Computed values

Formula	Case	Theory	Remark	Result
clean Ru(0001)	surface Ru atom (bonded to 9 Ru, and to O of the adsorbate; level with the adsorbate-free surface's top heavy atom; one of 5 alike) beside reacted RuO4 (split into O2Ru (on Ru) and 2 × O (on Ru)), coverage 0.99 × 10¹⁴ cm⁻²	PBEsol ΔSCF on r²SCAN+rVV10 geometries	its lab check passed, but had no case like this; other products may be lower	E_B(Ru 3d5/2) (E_F = 0, calibrated to one experimental line) 280.00 eV; Ru 3d5/2 BE shift from the substrate signal 0.00 eV
bare RuAl(110)	surface Ru atom (bonded to 6 Al and 4 Ru, and to C of the adsorbate; 0.1 Å above the adsorbate-free surface's top heavy atom; one of 2 alike) beside reacted InMe3 (split into CH3In (on Al and Ru) and 2 × CH3 (on Al and Ru)), coverage 1.00 per nm²	PBEsol ΔSCF on r²SCAN+rVV10 geometries	its lab check passed, but had no case like this; its calibration, in a metal, may not carry over; other products may be lower	E_B(Ru 3d5/2) (E_F = 0, calibrated to one experimental line) 278.80 eV